Computed values

hexagonal Ba3O9PdRu2 (P63/mmc) | r2SCAN | shear modulus G 34 GPa | E-modulus 93 GPa
rhombohedral BaC2N2O2 (R-3c) | r2SCAN | shear modulus G 12 GPa | E-modulus 35 GPa